Task: estimate the r²SCAN + T-matrix and Boltzmann transport result for the Cd_Si defect in 3C-CSi in F-43m, cubic (charge state +1, 3 unpaired electrons, free-carrier scattering neglected, defect concentration 1 × 10²⁰ cm⁻³) (remark: this method missed its lab check on dopants that give free carriers; the defect's scattering is probably a little low; leaves out scattering by the defect's spin or reorientation; may not be converged in the phonon mesh).
Answer: κ_lat at room temperature with boundary scattering (L = 20 nm) 29.5 W/(m·K), κ_lat at room temperature with boundary scattering (L = 100 nm) 63.6 W/(m·K) and κ_lat at room temperature with boundary scattering (L = 1000 nm) 100 W/(m·K)

Q: What does PW6B95-D3(BJ)//ωB97X-D3(BJ) give for the gas-phase protolysis SiH2I2 + HI → SiHI3 + H2 (remark: the same calculation in ωB97M-V missed its lab check on activation energies)?
A: The enthalpy of activation at 298 K (singlet pathway, from separated reactants) is 145.8 kJ mol⁻¹.

Task: estimate the DFT-PBEsol result for In4Rh2Zr5 in Pbam, orthorhombic (r2SCAN-relaxed structure, c < a < b).
Answer: areal ballistic conductance for transport normal to the (001) plane 0.365 ×10¹⁵ S/m², areal ballistic conductance for transport normal to the (100) plane 0.125 ×10¹⁵ S/m², areal ballistic conductance for transport normal to the (010) plane 0.0952 ×10¹⁵ S/m², areal ballistic conductance for transport normal to the (110) plane 0.120 ×10¹⁵ S/m², areal ballistic conductance for transport normal to the (101) plane 0.337 ×10¹⁵ S/m² and areal ballistic conductance for transport normal to the (011) plane 0.359 ×10¹⁵ S/m²

Q: What does LAK give for La2Ni3 in Cmce, orthorhombic (geometry optimized at the r²SCAN level, axis convention a < c < b)?
A: The average Fermi velocity is 2.85 ×10⁵ m/s.

Task: estimate the RPBE ΔSCF on r²SCAN+rVV10 geometries result for a C atom (bonded to H and 2 C, and to 2 W of the surface) of intact adsorbed hexafluoroacetylacetone (enol) on adsorbate-free W (110) facet (adsorption density 0.88 nm⁻²) (remark: not checked against measurements).
Answer: core-level C 1s binding-energy shift (relative to C bonded to H and 2 C in gaseous Hhfac, after adding the adsorbate-free surface's work function) -2.38 eV

Q: What does ωB97X-D3(BJ) give for gaseous FeCp(SiH3)(CO)⁻ (doublet, anion of: carbonyl(cyclopentadienyl)(silyl)iron)?
A: The minimum center–ligand bond length r(Fe–C) is 1.715 angstrom, the longest Fe(center)–C(ligand) distance is 2.205 angstrom, the Fe-Si internuclear distance is 2.273 angstrom, the C–Fe–Cp bond angle is 139 deg, the C–Fe–Si interatomic angle is 88 deg and the angle subtended at Fe by the cyclopentadienyl ring centre and the Si atom is 129 deg.

Q: What does rev-vdW-DF2 give for CH3C(O)N adsorbed on Co(0001)?
A: The shortest N-Co distance (adsorbate N, surface Co) is 1.92 angstrom, the shortest O-Co distance (adsorbate O, surface Co) is 2.02 angstrom, the maximum C–H bond distance in the adsorbate is 1.10 angstrom, the C-C bond length of the adsorbed species is 1.50 angstrom, the C-N bond length of the adsorbed species is 1.35 angstrom and the C-O bond length of the adsorbed species is 1.28 angstrom.

Q: What does r²SCAN on r²SCAN+rVV10 geometries give for a surface Ir atom (bonded to H, O and 9 Ir, and to B of the adsorbate; 1.0 Å below the adsorbate-free surface's top heavy atom; one of 2 alike) beside intact adsorbed BH3 on (111) surface of iridium with 25% of its fcc hollows occupied by oxygen in a 2×2 superstructure (adsorption density 0.98 nm⁻²) (remark: at best metastable, as a reacted form is lower)?
A: The Bader charge on Ir in the ground state is 0.26 e and the Bader charge of Ir with the core hole (hole charge included) is 0.09 e.

Task: estimate the HSE06-D3(BJ)//r²SCAN+rVV10 with a ωB97M-V cluster correction result for the etch step (*O)3Si(OH) + HF(g) → (*O)2SiF(OH) + *OH (HF breaking the Si-O back bond, with a neighbouring group of the surface as the proton's relay) on amorphous SiO2 terminated with free OH groups at 1.4 per nm² (Si site with initial Si-O bond lengths of 1.62, 1.63, 1.65 and 1.66 Å, cleavage of the 1.63 Å bond, 1.45 nm² surface cell) (remark: not checked against measurements; one patch of a glass that a learned potential made; one site of one small amorphous model; other bonds change too; the surface is metastable, as it has a lower form).
Answer: energy change on forming the product from the separated reactants -1.37 eV

Q: What does DFT (r2SCAN) give for C hopping between interstitial positions in NZr in Fm-3m, cubic (at the energy minimum C displaces one N atom and sits on its lattice site) (remark: not checked against measurements)?
A: The migration barrier for 3D diffusion without ZPE correction is 2.20 eV and the 3D migration energy barrier Em with zero-point correction is 2.17 eV.

Task: estimate the ωB97M-V/SMD//B3LYP-D4 result for the aqueous cleavage of the In-O bond of [In(OH)3-OSi(OH)3]⁻ (a cluster model of a silicate of In) by F⁻ (3 further explicit waters, etchant at 1 mol/L, an alternative to the lowest path found, a path on which the metal first binds the new group) (remark: this method missed its lab check; continuum solvation is poor at so high a charge; the metal has fewer neighbors than in many solids, so may react far more easily than its film; the metal may hold too few waters; ωB97M-V's barriers on metals are below measured ones; forms with a further bridge, which can be much lower, were left out).
Answer: Δ‡G at 25 °C (greatest increase from the reactants or any preceding local minimum) 44.5 kJ mol⁻¹

Task: estimate the PBEsol on r²SCAN+rVV10 geometries result for a free-standing (101) film of 8 cation layers cut from polar orthorhombic (Pca21) ZrO2 (polar axis c, with 1 × (O²⁻ added on the positive face and O²⁻ taken off on the negative face) per 37 Å² cell) (remark: not checked against measurements).
Answer: bulk energy of the parent phase with respect to monoclinic P21/c bulk 52.3 meV per cation and vacuum level difference between the polar faces (positive minus negative) 1.11 eV

Q: What does HSE06 on r²SCAN geometries give for an O atom (bonded to 3 In and 1 Zn; 3.06 Å from the defect) at an O vacancy (charge +2; the missing O was bonded to 2 In and 2 Zn; nearest metals Zn at 2.4 Å, In at 2.4 Å, In at 2.4 Å, Zn at 2.9 Å and Zn at 3.4 Å) in a-InGaZnO (In:Ga:Zn = 1:1:4) (remark: such values missed their lab check; a learned potential made the glass)?
A: The oxygen-17 quadrupolar coupling C_Q is -3.15 MHz.

Q: What does ωB97M-V//ωB97X-D3(BJ) give for gaseous ZrEt4 (name: tetraethylzirconium)?
A: The Zr 4d character of the excess-electron orbital in the relaxed anion is 80 %, the Zr 5s character of the excess-electron orbital in the relaxed anion is 10 %, the H 1s character of the excess-electron orbital in the relaxed anion is 5 % and the r.m.s. radius of the attached electron's orbital in the geometry-optimised anion is 1.9 angstrom.

Task: estimate the r²SCAN ΔSCF result for N_i–Si_Ga in wurtzite GaN in P63mc, hexagonal (charge 0, atom: N with 1 N at 1.44 Å, 1 Si at 1.66 Å and 1 Ga at 1.86 Å, part of the defect) (remark: such values missed their lab check).
Answer: binding-energy shift of the N 1s photoemission peak from its position in the defect-free material -0.25 eV, N 1s BE shift due to initial-state effects, relative to the perfect lattice -0.77 eV and final-state contribution to the N 1s core-level shift relative to the perfect crystal 0.52 eV

Task: estimate the DFT (r2SCAN) result for an O atom (bonded to 1 In and 2 Ga; 3.85 Å from the defect) at interstitial H (charge +1; as a hydroxyl; nearest metals In at 2.5 Å, In at 2.7 Å, Ga at 2.7 Å, Ga at 2.9 Å and In at 3.1 Å) in amorphous InGaZnO4 (remark: such values missed their lab check; a learned potential made the glass).
Answer: oxygen-17 quadrupolar coupling C_Q 4.81 MHz and EFG asymmetry parameter η 0.59